formula; space group; case; method; remark; defect formation enthalpy ΔH_f [eV]
γ-Ge3N4; -; V_Ge (q = 0) defect (6-fold site), 28-atom cell, N-rich growth conditions; LDA; doubtful: it includes the strain energy of another functional's geometry; 7.51
In6PAs3Sb2; P3m1, no. 156; V_In (q = 0) defect (site 5 of 6), 36-atom host supercell, chemical potentials taken from the elemental phases; PBE; -; 2.86
SiC7; P-42m, no. 111; V_Si (q = 0) defect, C-rich chemical potentials, 32 atoms per supercell, biaxial ε_∥ = -1% in (001); PBE; -; 7.35
CdZnSn2O6; R3; neutral Zn vacancy, 40-atom cell, from the pure elements; MACE-MPA-0+D3(BJ) (machine-learned potential); -; 4.90
In4AsPO10; P1, no. 1; V_O (q = 0) defect (site 5 of 10), 32-atom host supercell, chemical potentials taken from the elemental phases; MACE-MPA-0 (machine-learned potential); -; 2.58
In2PSb; R3m, no. 160; P_In (q = 0) defect (next to 3 P and 1 Sb), 28-atom host supercell, chemical potentials taken from the elemental phases; PBEsol; -; 2.15
rhodochrosite (MnCO3); -; V_C (q = 0) defect, 40-atom host supercell, chemical potentials taken from the elemental phases; PBE; -; 3.32
ZrTiO4; Pmc21, no. 26; V_O (q = 0) defect (next to 2 Ti), 24-atom host supercell, chemical potentials taken from the elemental phases; MACE-MPA-0 (machine-learned potential); doubtful; 5.89
La2O2Se; C2/m, no. 12; V_O (q = 0) defect, +1% biaxial (10-10) strain, 30-atom supercell, elemental reference states; PBEsol; -; 6.34
Na5ReO6; C2/m, no. 12; V_Na (q = 0) defect (site 2 of 3), 36-atom host supercell, chemical potentials taken from the elemental phases; PBEsol; -; 3.73
MgZnO2; P3m1, no. 156; V_Zn (q = 0) defect, 36-atom host supercell, chemical potentials taken from the elemental phases; PBE; -; 5.52
Mg2SnGeO6; R3, no. 146; V_Sn (q = 0) defect, 40-atom host supercell, chemical potentials taken from the elemental phases; MACE-MPA-0 (machine-learned potential); -; 10.16
NiS; P42/mmc, no. 131; V_S (q = 0) defect, 32-atom cell, S-rich growth conditions; PET-OMAD-S (machine-learned potential); -; 3.24
InGaAlAs3; Imm2, no. 44; V_Al (q = 0) defect, 30-atom host supercell, chemical potentials taken from the elemental phases; WC; doubtful: it includes the strain energy of another functional's geometry; 3.71
InGa3Se4; P3m1, no. 156; Se_i (q = 0) defect, 32-atom host supercell, chemical potentials taken from the elemental phases; PET-OMat-S+D3(BJ) (machine-learned potential); -; 0.49
InAlPAs; R3m, no. 160; As_i (q = 0) defect, 32-atom host supercell, chemical potentials taken from the elemental phases; PBE; -; 2.81